First-principles data

At the vdW-DF-C09 level, the (010) face of AgAlCu [P2₁/m, no. 11] (11.0 Å film) (remark: doubtful) shows a vacuum work function of 4.60 eV.